DFT results

bare (110)-oriented tungsten surface, surface W atom (bonded to 2 H and 10 W; level with the adsorbate-free surface's top heavy atom) beside the adsorbed product of the step H2 → H* + H* (H2 dissociates at a bond to H), areal coverage of 0.88 per square nanometer by r2SCAN ΔSCF on r2SCAN+rVV10 geometries (remark: its lab check passed, but had no case like this; the product may have lower forms) => W 4f7/2 core-level binding energy relative to E_F (calibrated against one experimental peak) 31.26 eV, W 4f7/2 binding energy shift relative to the substrate peak -0.14 eV, W 4f7/2 XPS shift due to initial-state effects, measured from the substrate's own peak -0.03 eV, W 4f7/2 final-state shift vs. the substrate line -0.11 eV